Computed values

amorphous InGaZnO₄, O atom (bonded to 2 Ga and 1 Zn; to 1 In, 2 Ga and 2 Zn without the defect; 2.70 Å from the defect) at an O vacancy (charge +2; the missing O was bonded to 2 In and 1 Ga; nearest metals Ga at 2.4 Å, In at 2.5 Å, In at 2.5 Å, Ga at 3.0 Å and Zn at 3.1 Å)
functional: LAK on r2SCAN geometries
remark: such values missed their lab check; a learned potential made the glass
¹⁷O QCC (C_Q): -3.19 MHz